Calculations on an In atom (bonded to 5 O at 2.09 to 2.24 Å) in amorphous In-Ga-Zn oxide (In:Ga:Zn = 3:1:2) (defect-free, quenched sample 2) with LAK on r2SCAN geometries (remark: such values missed their lab check, which had only other elements; a learned potential made the glass) yield a ¹¹⁵In quadrupolar coupling constant C_Q of 188 MHz.
With transition-state theory on optB88-vdW//r2SCAN+rVV10, we obtain for MoCl5 adsorbed on a full inhibitor layer of ethanethiol (bound by EtSH + OH* → C2H5S* + H2O; 4.5 per nm²), less one molecule per cell, on amorphous Al2O3 film surface with an areal OH density of 7.2/nm² (1.11 nm² of surface per supercell) (remark: not checked against measurements; one patch of a glass that a learned potential made; the slab has a lower form; with estimated vibrations) a molecular desorption activation energy from the local Arrhenius slope at 400 °C of 1.54 eV, a log10 of the first-order rate constant for molecular desorption in s⁻¹ at 250 °C of 3.9, a log10 of the first-order rate constant for molecular desorption in s⁻¹ at 400 °C of 7.2 and a log10 of the first-order rate constant for molecular desorption in s⁻¹ at 550 °C of 9.3.
Calculations on the reaction B(SiH3)2(g) + e⁻ → B(SiH3)⁺(g) + SiH3⁻(g) + e⁻ with r2SCAN-D4//ωB97X-D3(BJ) (remark: not checked against measurements) yield a 0 K thermochemical limit for the reaction of 10.26 eV.
With LDA, we obtain for vacancy-compensated Ga-doped Pca2₁ Hf0.5Zr0.5O2, Ga on 6.25% of cation sites and vacancies on 1.56% of O sites (zero external stress, random alloy modelled by one Hf15Zr15Ga2O63 SQS) (remark: not checked against measurements) a cell length a of 5.185 Å, a lattice parameter b of 4.986 Å and a lattice constant c of 5.013 Å.
With transition-state theory on r2SCAN+rVV10, we obtain for the reaction OH* + aniline → NHPh* + H2O on hydroxylated (0001) face of hexagonal La2O3 at an areal OH density of 10.0 nm⁻² (1.20 nm² supercell, gas pressure 10 Pa) (remark: this method missed its lab check on sticking probabilities; includes a rearrangement of the surface; the slab has a lower form; the surface has many forms, and lower ones may exist) an Arrhenius activation energy of the reaction from the adsorbed state at 250 °C of 0.25 eV, a log10(A / s⁻¹) for the reaction from the adsorbed state at 250 °C of 12.6 and a lg(k/s⁻¹) for the reaction starting from the adsorbed state, 250 °C of 10.2.
Calculations on an O atom (bonded to 2 In and 1 Ga; to 2 In, 1 Ga and 1 Zn without the defect; 2.38 Å from the defect) at an O vacancy holding one H (charge +1; as H on metal; the missing O was bonded to 3 In and 1 Zn; nearest metals Zn at 1.8 Å, In at 2.1 Å, In at 2.4 Å, In at 2.5 Å and Ga at 3.6 Å) in InGaZnO4 (amorphous) with LAK on r2SCAN geometries (remark: such values missed their lab check; a learned potential made the glass) yield a ¹⁷O quadrupolar coupling constant C_Q of 4.01 MHz.
Calculations on an O vacancy near the interface of amorphous SiO2 on amorphous InGaZnO4 (model 2) (2.1 Å into the amorphous InGaZnO4 from interface 2) with HISS (remark: one site in one model; a metastable level in HSE06; the glass itself may hold the carrier; the same calculation in HSE06 missed its lab check) yield a +1/0 trap level above the valence band edge of amorphous InGaZnO4 of 3.11 eV.
Calculations on the H-vacancy pair (H(i)–V(B)) in h-BN (at the measured lattice, charge -1, spin 1/2, about C2v symmetry, nucleus: N with 3 B at 1.43 to 1.47 Å, 2.45 Å from the atom with the most spin, mean of 2 alike) with r2SCAN on HSE06 geometries yield a ¹⁴N quadrupole coupling constant e²qQ/h of 0.03 MHz and an integrated spin magnetization in the atom's Voronoi volume of 0.022 electrons.
With r2SCAN+rVV10, we obtain for an interstitial of Te within the atomic layer of free-standing single-layer GaTe (remark: the carrier is lower when delocalised; the same atoms are lower as another defect; one charge is never the lowest in HSE06 (negative U); such values missed their lab check) an E(−1/0) - E_VBM of 2.18 eV, an E_CBM - E(−1/0) of -0.33 eV, a Fermi-level position of the 0/-1 charge-state transition, with the vacuum level as zero of -3.36 eV, an E(−2/−1) - E_VBM of 1.92 eV, an E_CBM - E(−2/−1) of -0.07 eV and a Fermi-level position of the -1/-2 charge-state transition, with the vacuum level as zero of -3.62 eV.
Calculations on tetrakis(dimethylamido)hafnium adsorbed on a full inhibitor layer of chlorotrimethylsilane (bound by SiMe3Cl + H* → SiC3H9* + HCl; 2.5 per nm²) on amorphous HfO2 with 6.7 OH per nm² (1.19 nm² cell, gas at 10 Pa) with transition-state theory on ωB97M-V//r2SCAN+rVV10 (remark: not checked against measurements; one patch of a glass that a learned potential made; with estimated vibrations) yield a log10 of the equilibrium site occupancy (fraction of sites) by the intact molecule at 250 °C, neglecting reactions of -5.8.
Calculations on a Ga atom (neighbours O at 1.80, 1.86 and 1.87 Å; H at 1.70 Å; nearest metal In at 2.95 Å; 1.7 Å from the defect) at an O vacancy holding one H (charge +1; as H on metal; the missing O was bonded to 2 In, 1 Ga and 1 Zn; nearest metals Ga at 2.0 Å, In at 2.3 Å, In at 2.5 Å, Zn at 2.5 Å and In at 3.4 Å) in amorphous InGaZnO_x (In/Ga/Zn molar ratio 5/1/3) with HSE06 on r2SCAN geometries (remark: such values missed their lab check; a learned potential made the glass) yield a gallium-71 quadrupolar coupling C_Q of -19.5 MHz and an asymmetry parameter of the nuclear quadrupole interaction of 0.66.
Calculations on interstitial Zn in β-Si3N4 (P63/m) (charge +2, no free-carrier scattering, 1e20 defects/cm³) with PBEsol (partly with r2SCAN force constants) + T-matrix and Boltzmann transport (remark: the same calculation in r2SCAN missed its lab check on dopants that give free carriers; the defect's scattering is probably a little low; this method makes the pure crystal's conductivity far too high; rough, as an atom is too loosely held to be harmonic) yield a 300 K lattice thermal conductivity k⊥c of 74.8 W m⁻¹ K⁻¹ and a lattice thermal conductivity along the c axis at 300 K of 167 W m⁻¹ K⁻¹.
With ωB97M-V//ωB97X-D3(BJ), we obtain for the splitting of a free GaHI2 molecule into neutral GaI2 and H fragments (remark: not checked against measurements) a dissociation energy at 0 K of 3.03 eV.
Calculations on the reaction [C4H7O]* + Hf(MeCp)2Me(OMe) → Me* + [C4H7O]Hf(MeCp)2(OMe)* (Hf(MeCp)2Me(OMe) = methoxo(methyl)bis(methylcyclopentadienyl)hafnium) at a full inhibitor layer of butanal (bound by butanal → C4H7O* + ½ H2; 4.0 per nm²) on bare W(110) (1.48 nm² cell) with rev-vdW-DF2//r2SCAN+rVV10 (remark: not checked against measurements; from a constrained structure, not a true saddle) yield a ΔE‡ relative to the separated reactants of 2.09 eV and a reaction barrier from the adsorbed state of 2.71 eV.
With RPBE//rev-vdW-DF2, we obtain for the elementary step HN(CH3)2* + * → N(CH3)2* + H* on tetragonal WSi2(112) with Si termination (remark: not checked against measurements) a ΔE of reaction with adsorbates at infinite separation of -0.55 eV.
With r2SCAN on r2SCAN+rVV10 geometries, we obtain for an O atom (bonded to 2 Si of the surface; one of 2 alike) of reacted O2 (split into 2 × O (on Si)) on CoSi2(111) without adsorbates, its outer trilayer consisting of one Co plane between two Si planes (adsorbed at a surface density of 0.91 × 10¹⁴ per cm²) (remark: other products may be lower) a Bader charge on O in the ground state of -1.62 e, an atoms-in-molecules (AIM) charge on O with the core vacancy present and its charge counted of -1.00 e and a core-hole-induced increase in the adsorbate's Bader electron count (overestimates CT) of 0.40.